Calculated properties

Zr2TaVGe2 (Immm) | LDA (VWN) | mean density of states in a window of roughly ±0.2 eV centred on E_F: 0.533 states/eV per atom